Computed values

| formula | symmetry | method | result |
|---|---|---|---|
| Cs₄BeH₆ | Cm, #8 | r2SCAN+rVV10 | electron density of states mass 3.2 m_e; effective density of conduction states at 300 K 1.5e+20 per cm³; distance to the next conduction band 0.37 eV; hole mass 5.0 m_e; hole density of states mass 8.5 m_e; effective density of valence states at 300 K 6.2e+20 per cm³ |
| CsNaZnBr₄ | P2₁/m, #11 | r2SCAN+rVV10 | formation energy -1.56 eV per atom |